First-principles data

half-Heusler LuAuPb(111) slab by r2SCAN+rVV10 => surface energy 1.36 J/m2
Y₂Ir₂Cd(011) slab (Immm, No. 71) by DFT-r2SCAN => surface energy 1.42 J/m2
La₂ScMg(331) slab (Fm3̄m, No. 225) by DFT-PBE => surface energy 0.88 J/m2
Sr₂InN(100) slab (Pm, No. 6) by r2SCAN+rVV10 => surface energy 0.68 J/m2